{"formula": "C1 Si1", "sg": "Amm2, No. 38", "case": "+2% (001) biaxial strain", "xc": "DFT (PBE)", "ΔE vs. the undeformed cell [meV atom⁻¹]": 10.03, "average in-plane stress (tensile positive) [GPa]": 6.979}
{"formula": "hcp Al", "case": "initial structure: hcp", "xc": "revPBE+D3(BJ)", "remark": "doubtful", "⟨vF⟩ [10⁵ m/s]": 14.62}
{"formula": "Fe", "sg": "Fm-3m", "xc": "DFT (PBE)", "remark": "doubtful", "incompressibility [GPa]": 284, "lab value": "Fe (bcc, Im-3m): bulk modulus 172 GPa"}
{"formula": "Mg1 N4 Si2 Zn1", "sg": "P21, No. 4", "case": "+1.5% (001) biaxial strain", "xc": "PET-OMAD-S (machine-learned potential)", "V/N [Å3/atom]": 10.7}
{"formula": "PbSnO2", "sg": "P4mm", "xc": "PBE+D3(BJ)", "unit-cell parameter a [angstrom]": 3.919, "unit-cell parameter c [angstrom]": 4.859, "volumetric mass density [g/cm^3]": 7.966, "nearest-neighbor distance averaged over all atoms [angstrom]": 2.256}
{"formula": "ZrNbTi2O8", "sg": "C222", "case": "+2.4% biaxial strain in the (010) plane", "xc": "DFT (PBE)", "V/N [Å3/atom]": 13.1}
{"formula": "B2 IrAl", "xc": "DFT (PBEsol)", "remark": "doubtful", "density of states within about 0.2 eV of the Fermi energy [states/eV per atom]": 0.268, "⟨vF⟩ [10⁵ m/s]": 4.582}
{"formula": "N6 Nb5 Ta1", "sg": "P-6m2, No. 187", "case": "-1.2% (0001) biaxial strain", "xc": "MACE-MPA-0 (machine-learned potential)", "ΔE vs. the undeformed cell [meV atom⁻¹]": 6.072, "average in-plane stress (tensile positive) [GPa]": -7.592}